crystal & space group & case & functional & remark & result & lab value \\
\hline
Cs2I3Rb & I4/mmm, #139 & (110) slab, t_film = 7.5 Å & HSE06@PBE & - & ionization energy 6.15 eV & - \\
B2CuIr2Pd & Cc, #9 & - & LDA & doubtful: it includes the strain energy of another functional's geometry & energy of formation -0.19 eV/atom & - \\
Pb2Ru & P42/mnm, #136 & (100) slab, t_film = 6.7 Å & PW91 & doubtful: it includes the strain energy of another functional's geometry & surface energy 0.78 J/m2 & - \\
GaAlN2 & P3m1 & (11-20) surface, 7.9 Å film & GGA-PBE & - & ionization energy 5.68 eV & - \\
Ru2Si2Y & I4/mmm, #139 & point defect v_Si (q = 0), pure-element reservoirs, 25-atom supercell & r²SCAN & - & defect formation energy 4.87 eV & - \\
vacancy-ordered double perovskite Cs2PtBr6 & Fm-3m & (110) surface, 11.3 Å film & GGA-PBEsol & - & surface energy 0.11 J/m2 & - \\
AlInSb2 & P-4m2 & - & MS2 & - & volume 31.8 Å³/atom & - \\
MoNbSe4 & Cm, #8 & 2D sheet, N = 2 layers & LDA & - & work function 5.80 eV & - \\
hafnium silicate & Cmmm, #65 & (010) slab, t_film = 6.5 Å & HSE06@PBE & - & theoretical band gap 4.04 eV & bulk HfSiO4 (amorphous): band gap = 6.0 eV \\
NiPd & C2/m, #12 & (001) slab, t_film = 4.3 Å & LDA & - & density of states within about 0.2 eV of the Fermi level 1.716 states/eV per atom; spin polarisation near the Fermi level -70.40 %; largest spin moment on one atom 0.800 μB & - \\
alpha-PbO2-type zinc fluoride & - & point defect v_F (q = 0), F-rich limit, 24-atom supercell & r²SCAN & - & defect formation energy 5.78 eV & - \\
Co2Mo3Si3 & Cmcm, #63 & - & r²SCAN & - & volume 12.9 Å³/atom & - \\
HfSi4Ti & Amm2, #38 & (010) slab, t_film = 5.4 Å & GGA-PBE & - & work function 4.49 eV & - \\
PdSSe & Pca21, #29 & point defect O_i (q = 0), pure-element reservoirs, 24-atom supercell & MACE-MPA-0 (machine-learned potential) & doubtful: it includes the strain energy of another functional's geometry & defect formation energy 0.39 eV & - \\
Al2GaInO6 & Cm, #8 & point defect Pb_In, sublattice concentration 1/4 & LDA & doubtful: it includes the strain energy of another functional's geometry & substitution energy 2.92 eV & - \\
Cs2CuF6 & Fm-3m, #225 & point defect Rb_Cs, x_Rb = 25% & LDA & doubtful: the average over energy may be far from the value at the Fermi level itself, and can even change the other way & density of states within about 0.4 eV of the Fermi level 0.321 states/eV per atom; spin polarisation near the Fermi level 92.65 % & - \\
Al4As3P & Pmm2, #25 & point defect Pb_Al (next to 4 As), x_Pb = 6.25% & r²SCAN & - & net spin moment of the cell 0.924 μB; largest spin moment on one atom 0.090 μB & - \\
iron(II,III) oxide & I41/amd, #141 & point defect Ni_Fe (4-fold site), sublattice concentration 1/12 & GGA-PBE & not the ground state; doubtful & lattice constant a 5.986 Å; lattice constant c 8.453 Å; mean distance from the doped site to its 4 nearest neighbours 1.909 Å; change in volume per atom -1.956 % & - \\
MgZn2Te3 & P3m1 & (11-20) surface, 8.9 Å film & GGA-PBEsol & - & electron affinity 3.58 eV & - \\
LaPt5 & P6/mmm & - & vdW-DF-cx & - & density of states within about 0.4 eV of the Fermi level 0.685 states/eV per atom & - \\
Al3B2GaN6 & P31m, #157 & point defect v_B (q = 0), 36-atom simulation cell & HSE06@PBE & - & theoretical widest gap near the Fermi level 2.675 eV; theoretical gap between filled and empty levels 1.303 eV; net spin moment of the cell 3 μB; largest spin moment on one atom 0.238 μB & - \\
In6GaB2Al3Sb12 & P1 & - & GGA-PBEsol & - & density 5.427 g/cm³; mean distance to the nearest neighbour 2.560 Å; lattice constant a 8.738 Å; lattice constant b 9.783 Å; lattice constant c 9.789 Å; mean distance from Ga to its 4 nearest neighbours 2.715 Å & - \\
SSeSn & C2/m, #12 & 2D sheet, 1-layer slab & PBE+D3(BJ) & doubtful & mean electron mass 0.34 m_e & - \\
ZrTiS4 & P21/m & neutral S vacancy (next to 1 Ti and 2 Zr), 24-atom cell, from the pure elements & GGA-PBE & doubtful: it includes the strain energy of another functional's geometry & defect formation energy 1.87 eV & - \\
ReSi4V & C2/m, #12 & (100) slab, t_film = 19.1 Å & r²SCAN & doubtful: it includes the strain energy of another functional's geometry & surface energy 2.54 J/m2 & - \\
HfRh3 & Pm-3m, #221 & point defect Mo_Hf, sublattice concentration 1/8 & GGA-PBE & - & lattice constant a 3.928 Å; mean distance from the doped site to its 12 nearest neighbours 2.728 Å; change in volume per atom -0.894 % & - \\
Sn3CSi12 & I-4m2 & - & GFN1-xTB (tight binding) & - & energy of mixing from SnSi3 and CSi3 in the P-4m2 structure 63.48 meV/atom & - \\
Mo3N4Ta3 & P4mm, #99 & (110) slab, t_film = 4.3 Å & GGA-PBEsol & - & mean distance to the nearest neighbour 2.083 Å; distance between the film's outermost nuclei 2.489 Å; shortest distance between two atoms 2.027 Å & - \\
L10 CoNi & P4/mmm, #123 & (110) slab, t_film = 6.9 Å & MEAM (force field) & - & surface energy 1.96 J/m2 & - \\
Hf3S2Se6Zr & - & 2D sheet & GGA-PBE & - & theoretical band gap 0.60 eV & - \\
BiGe2SbSeTe4 & Cm, #8 & - & GGA-PBEsol & doubtful: the cell and its end members may not have kept one structure & energy of mixing from Ge2BiSbTe5 and Ge2BiSbSe5 in the Cm structure 0.404 meV/atom & - \\
C49 hafnium disilicide & - & (001) slab, t_film = 7.3 Å & MACE-MPA-0 (machine-learned potential) & - & surface energy 1.85 J/m2 & - \\